Simulation summary

crystal	space group	system	method	remark	result
RuN₂	No. 58	Bi atom occupying a Ru lattice site (Bi_Ru), substituted fraction x = 1/8	optPBE-vdW	-	density of states within about 0.4 eV of the Fermi level 0.425 states/eV per atom
Y5Si3	P63/mcm	Ta substituting for Y (15-fold site), 1 in 20	optB88-vdW	-	density of states within about 0.4 eV of the Fermi level 0.671 states/eV per atom
Co₇NiB₈	No. 6	neutral B vacancy (V_B) (site 4 of 8), simulation box of 32 atoms	r²SCAN	-	density of states within about 0.4 eV of the Fermi level 0.478 states/eV per atom
WNi₃	No. 223	Pt atom occupying a Ni lattice site (Pt_Ni), Pt doping level: 16.7%	SG4	-	density of states within about 0.4 eV of the Fermi level 0.403 states/eV per atom
Mn₃Cr₅Fe₃Si₅	No. 160	-	LDA	doubtful	density of states within about 0.4 eV of the Fermi level 1.064 states/eV per atom; spin polarisation near the Fermi level 34.62 %; largest spin moment on one atom 2.098 μB
TiAu₃Zn₂	No. 123	Mg atom occupying a Zn lattice site (Mg_Zn), substituted fraction x = 1/8	TASK	-	density of states within about 0.4 eV of the Fermi level 0.379 states/eV per atom; spin polarisation near the Fermi level 15.64 %; largest spin moment on one atom 1.073 μB
Hf8CN7	P2/m	-	HISS	-	density of states within about 0.4 eV of the Fermi level 0.168 states/eV per atom
Zr₈CN₇	No. 123	neutral N vacancy (V_N) (site 2 of 4), simulation box of 32 atoms	GGA-PBEsol	-	density of states within about 0.4 eV of the Fermi level 0.333 states/eV per atom
A15 Nb₃Ge	No. 223	-	MS2	-	density of states within about 0.4 eV of the Fermi level 1.094 states/eV per atom
TaTi₂Sn₂Se₁₀	No. 156	neutral Se-on-Sn antisite defect (Se_Sn) (site 2 of 2), simulation box of 45 atoms	r2SCAN+D3(BJ)	-	density of states within about 0.4 eV of the Fermi level 0.295 states/eV per atom
Ir₇Al	No. 225	neutral Al vacancy (V_Al), simulation box of 32 atoms	r²SCAN	doubtful	density of states within about 0.4 eV of the Fermi level 0.750 states/eV per atom
La₄AsTe₇	No. 115	neutral H in an interstitial position (Hᵢ), simulation box of 24 atoms	GGA-PBEsol	-	density of states within about 0.4 eV of the Fermi level 0.258 states/eV per atom
cubic TiAl₃	-	Cr atom occupying a Ti lattice site (Cr_Ti), substituted fraction x = 1/8	r²SCAN	-	density of states within about 0.4 eV of the Fermi level 0.479 states/eV per atom; spin polarisation near the Fermi level 3.26 %; net spin moment of the cell 4.189 μB; largest spin moment on one atom 3.230 μB
Hf2NbCr2C5	R3m	neutral Hf vacancy (site 2 of 2), 40-atom cell	r²SCAN	-	density of states within about 0.4 eV of the Fermi level 0.339 states/eV per atom; spin polarisation near the Fermi level 33.08 %; net spin moment of the cell 15.12 μB; largest spin moment on one atom 2.144 μB
Fe₄NiAl₅	No. 123	Ag atom occupying a Ni lattice site (Ag_Ni), substituted fraction x = 1/4	GGA-PBEsol	-	density of states within about 0.4 eV of the Fermi level 0.916 states/eV per atom; spin polarisation near the Fermi level -44.07 %; largest spin moment on one atom 1.198 μB
TiNb₂As	No. 1	neutral Nb vacancy (V_Nb) (14-fold site), simulation box of 32 atoms	r²SCAN	-	density of states within about 0.4 eV of the Fermi level 0.799 states/eV per atom
Hf₃Ta₃NbC₇	No. 107	P atom occupying a C lattice site (P_C) (site 1 of 7), P doping level: 7.14%	BEEF-vdW	-	density of states within about 0.4 eV of the Fermi level 0.286 states/eV per atom
Mg₆InGa₅	No. 12	neutral Mg vacancy (V_Mg) (next to 6 Ga, 2 In and 4 Mg), simulation box of 24 atoms	r²SCAN	-	density of states within about 0.4 eV of the Fermi level 0.352 states/eV per atom
L12 NbRh₃	-	Cu atom occupying a Rh lattice site (Cu_Rh), Cu doping level: 4.17%	r²SCAN	-	density of states within about 0.4 eV of the Fermi level 0.616 states/eV per atom
HfZr9Ga6O2	Amm2	close pair	optPBE-vdW	-	density of states within about 0.4 eV of the Fermi level 0.615 states/eV per atom
Ba₃Ga₄Si₂	No. 12	neutral Si vacancy (V_Si), simulation box of 27 atoms	BEEF-vdW	-	density of states within about 0.4 eV of the Fermi level 0.561 states/eV per atom
HfFeB₄	No. 65	-	SG4	-	density of states within about 0.4 eV of the Fermi level 0.344 states/eV per atom
Hf₃RhCoCuAl₃	No. 174	neutral Rh-on-Al antisite defect (Rh_Al), simulation box of 27 atoms	r2SCAN+SOC	-	density of states within about 0.4 eV of the Fermi level 0.476 states/eV per atom
Mg₂Au₉Ag	No. 123	-	OFR2	-	density of states within about 0.4 eV of the Fermi level 0.299 states/eV per atom
TaMoN	No. 129	Sc atom occupying a Ta lattice site (Sc_Ta), substituted fraction x = 1/8	r2SCAN-L	-	density of states within about 0.4 eV of the Fermi level 0.271 states/eV per atom
ZrSe	No. 129	-	SOGGA	-	density of states within about 0.4 eV of the Fermi level 0.566 states/eV per atom
Zr₂WCr₃	No. 166	-	LDA	-	density of states within about 0.4 eV of the Fermi level 0.796 states/eV per atom
Sc₂HfIr₉	No. 123	neutral B in an interstitial position (Bᵢ), simulation box of 24 atoms	HSE	-	density of states within about 0.4 eV of the Fermi level 0.531 states/eV per atom
MgAuZn₂	No. 139	Cd atom occupying a Zn lattice site (Cd_Zn), substituted fraction x = 1/16	vdW-DF-cx	doubtful	density of states within about 0.4 eV of the Fermi level 0.240 states/eV per atom
Nb₅Si₃	No. 193	Hf atom occupying a Nb lattice site (Hf_Nb) (8-fold site), Hf doping level: 10%	AM05	-	density of states within about 0.4 eV of the Fermi level 0.754 states/eV per atom
Ta₄InC₃	No. 194	Ge atom occupying a C lattice site (Ge_C) (site 1 of 2), Ge doping level: 5.56%	HLE17	-	density of states within about 0.4 eV of the Fermi level 0.311 states/eV per atom
Co₃PdNi₄	No. 160	Cu atom occupying a Ni lattice site (Cu_Ni) (site 2 of 4), Cu doping level: 25%	SOGGA	-	density of states within about 0.4 eV of the Fermi level 1.131 states/eV per atom; spin polarisation near the Fermi level -61.52 %; net spin moment of the cell 7.051 μB; largest spin moment on one atom 1.778 μB